Compound  Space group  System  Theory  Atomic volume [A^3/atom]
NiPdPt₂Co₂  P4mm  ε_biax = -1.5% in the (001) plane  GGA-PBEsol  13
silver tricyanomethanide  Ima2  pressure: 2 GPa  r²SCAN+D3(BJ)  14
Ga₅As₂Sb₃  R3m  ε_biax = -0.75% in the (0001) plane  vdW-DF  29
CoNi3Fe4  R3m  -  EAM (force field)  11
Nb₂FeCa₃O₉  P3̄m1  -  r²SCAN  12
SnPd₅Mg  P4/mmm  -  HSEsol  16
Sn₂Pt₄MgSr  R3̄m  uniaxial strain ∥ [0001]: +1%  r²SCAN  20
MoZr₂Ge₂  P4/mbm  -  rMS-RPBEl  18
PdRh₂Sr₂  Immm  -  r²SCAN  23
Al₅AgCu₄  P4/mmm  uniaxial strain ∥ [110]: -1.2%  HSEsol  14
InKI₃  R3  -  PET-MAD-S 1.6+D3(BJ) (machine-learned potential)  42
Mg₂Sr₃P₄  C2/m  -  r²SCAN  25
Pt₂TiSe₆  C2/m  -  r²SCAN+D3(BJ)  22
AuPt₂Sr₆  P3̄1m  ε_biax = +1.2% in the (0001) plane  optB88-vdW  38
V₂CSb  P6₃/mmc  ε_biax = +1.5% in the (0001) plane  r²SCAN  14
IrTeF  P3m1  -  PET-MAD-S 1.6+D3(BJ) (machine-learned potential)  19